Simulation summary

CsRb3Cd2Sn2Te8 in P222; LDA (remark: doubtful: it includes the strain energy of another functional's geometry); formation energy from the elements -0.64 eV atom⁻¹
RhPd, (0001) surface slab, ~9 Å thick ({0001} of the parent hexagonal lattice), outermost Pd replaced by Ni; rVV10; calculated band gap Eg 0.00 eV
SnGe2Si3N8 in No. 160, bismuth-for-germanium substitution (4-fold site), substituted fraction x = 1/4; GGA-PBEsol (remark: doubtful); net spin magnetic moment per cell 0.328 μ_B; maximum spin magnetic moment on a single atom 0.087 μ_B
Mn12Ge2SnSi in Fm-3; GGA-PBEsol; bulk modulus B 226 GPa
TlHfSe2Cl in No. 11; N12; hole effective mass mh* harmonically averaged over directions 2.781 m0
MgZn7O8 in No. 5, neutral zinc-site vacancy (site 1 of 4), 32-atom simulation cell; HSE (remark: doubtful: the result may owe much to the strain of another method's geometry); calculated largest energy gap near the Fermi level 1.890 eV; calculated electronic gap between occupied and empty levels 0.305 eV
Cu12Al3Ag in C2/m; PET-OMAD-S (machine-learned potential) (remark: doubtful); volume per atom 12.2 Å³ per atom
TiInNi2O6 in No. 146; GGA-PBEsol; magnetic moment per atom 0.30 Bohr magnetons per atom
Zr4TiIn5(110) slab in No. 123, 8.7-Å-thick slab; GGA-PBEsol; average DOS within approximately ±0.2 eV of the Fermi level 1.034 states/eV per atom
Zr8CN2(010) slab in No. 12, 11.5-Å-thick slab; MS-B86bl; average DOS within approximately ±0.2 eV of the Fermi level 0.820 states/eV per atom
Cd3ZnS3Te in R3m, (11-20) surface, 12.4 Å film; HSE; calculated lowest direct band-gap energy E_dir 2.312 eV
CrCo2Ga in Fm-3m, Si substituting for Ga, 1 in 8; r²SCAN; lattice parameter along the a axis 5.662 Å; ⟨d⟩ from the doped site to its 8 NNs 2.393 Å; lattice volume change on a per-atom basis -0.611 %
BaBi2O6 in Fddd; HSE; lattice parameter along the a axis 7.922 Å; unit-cell parameter b 8.112 Å; lattice constant c 19.21 Å; theoretical density 7.006 g cm⁻³; average nearest-neighbour interatomic distance 2.158 Å; minimum distance between any two atoms 2.094 Å
Ag2TeI4(100) slab in No. 87, 12.0-Å-thick slab; HSE; average nearest-neighbour interatomic distance 2.819 Å; film thickness (nucleus to nucleus) 11.73 Å; minimum distance between any two atoms 2.735 Å
AsO2 in No. 62, 2D sheet, 1-layer; HSE06+D3; conduction band minimum below the vacuum level 4.37 eV
Sr3Nb2O7 in I4/mmm, neutral Nb vacancy, 24-atom cell, from the pure elements; HSE (remark: doubtful: it includes the strain energy of another functional's geometry); defect formation energy 5.74 eV